Calculated properties

At the SG4 level, Li2CdSiS2Te2 in C2, #5 (remark: without LO-TO splitting) shows a highest optical phonon frequency at Γ of 514 cm-1. According to rigid-ion Morse (force field), BaZrGeO5 in C2/c (remark: without LO-TO splitting) has a highest optical phonon frequency at Γ of 932 cm-1. At the r2SCAN level, the calcium tin nitride Ca2SnN2 in C2/m, #12 (remark: without LO-TO splitting) shows a highest optical phonon frequency at Γ of 532 cm-1. According to MACE-MPA-0 (machine-learned potential), Y4OTe5 in C2/m, #12 (remark: without LO-TO splitting) has a highest optical phonon frequency at Γ of 643 cm-1. At the PBEsol level, ZnSbAs in P3m1 (remark: without LO-TO splitting) shows a highest optical phonon frequency at Γ of 153 cm-1. At the HSE06 level, the vanadium molybdenum titanium nitride V2MoTiN4 in P-6m2, #187 (remark: without LO-TO splitting) shows a highest optical phonon frequency at Γ of 625 cm-1. At the PBEsol level, the titanium aluminum telluride Ti3AlTe6 in R-3, #148 (remark: without LO-TO splitting) shows a highest optical phonon frequency at Γ of 272 cm-1. According to HSE06+D3(BJ), C13H16Ru in P-1, #2 (remark: doubtful: the cell isn't fully relaxed; without LO-TO splitting) has a highest optical phonon frequency at Γ of 3235 cm-1. According to PET-OMat-S (machine-learned potential), TiMoMgC in P63mc (remark: without LO-TO splitting) has a highest optical phonon frequency at Γ of 657 cm-1. At the EAM (force field) level, MgFePd6 in P4/mmm (remark: without LO-TO splitting) shows a highest optical phonon frequency at Γ of 350 cm-1. At the HSE06+D3(BJ) level, C12H32N2Se9 in C2, #5 (remark: without LO-TO splitting) shows a highest optical phonon frequency at Γ of 3390 cm-1. According to PET-MAD-S 1.6 (machine-learned potential), Nb6C3N in R3, #146 (remark: without LO-TO splitting) has a highest optical phonon frequency at Γ of 665 cm-1. At the PET-OMat-S (machine-learned potential) level, NiCo3Ag3Cu intermetallic in P-4m2, #115 (remark: without LO-TO splitting) shows a highest optical phonon frequency at Γ of 232 cm-1. At the rVV10 level, Sn4Te3SeH4I4 in R3m (remark: without LO-TO splitting) shows a highest optical phonon frequency at Γ of 1340 cm-1. According to MACE-MPA-0+D3(BJ) (machine-learned potential), C14H12N2S4 in P-1 (at 2 GPa) (remark: without LO-TO splitting) has a highest optical phonon frequency at Γ of 3160 cm-1. At the PBEsol level, Ni3GeS4 in Pmm2, #25 (remark: without LO-TO splitting) shows a highest optical phonon frequency at Γ of 370 cm-1. At the PBEsol level, Sn2TeO5 in P-421c, #114 (remark: without LO-TO splitting) shows a highest optical phonon frequency at Γ of 723 cm-1. According to MACE-MPA-0 (machine-learned potential), MgHf2Pt4Zn in R-3m (remark: without LO-TO splitting) has a highest optical phonon frequency at Γ of 280 cm-1. According to PET-MAD-S 1.6 (machine-learned potential), ordered PbSn2Mg0.5Cd0.5Te4 in Fmmm, #69 (remark: without LO-TO splitting) has a highest optical phonon frequency at Γ of 170 cm-1. According to PET-OMat-S (machine-learned potential), Fe3Co3PdNi5 intermetallic in Pmm2, #25 (remark: without LO-TO splitting) has a highest optical phonon frequency at Γ of 270 cm-1. According to PBEsol, Ta5Hf4Ni intermetallic in P4/mmm, #123 (remark: without LO-TO splitting) has a highest optical phonon frequency at Γ of 156 cm-1. At the MACE-MPA-0 (machine-learned potential) level, Ti4GaC2O in P-6m2 (remark: without LO-TO splitting) shows a highest optical phonon frequency at Γ of 526 cm-1. According to SevenNet-0 (machine-learned potential), CaMg2Ag4 in I4/mmm (remark: without LO-TO splitting) has a highest optical phonon frequency at Γ of 324 cm-1. According to PBEsol, MoTiSiC3 in P3m1 (remark: without LO-TO splitting) has a highest optical phonon frequency at Γ of 768 cm-1.